DFT results

LuTaAs2 (space group P63/mmc) by mBEEF -> density of states N(E) averaged over approximately E_F ± 0.2 eV 0.069 states/eV per atom
IrMo2Ni (space group Pmmm) by BEEF-vdW -> formation enthalpy -0.1 eV/atom
S3Se5Sn3Ti (space group P3m1), ε = +1.6% along [1-100], all other strain components zero by optPBE-vdW (remark: doubtful: the cells may differ in a second way, such as a distortion that only some of them made, so their differences needn't come from the stated change) -> computed band-gap energy 0.4 eV
CuSeTeY (space group R-3m), using the LaCuSeTe cell parameters by GW (G0W0 from r2SCAN) -> computed band-gap energy 1.4 eV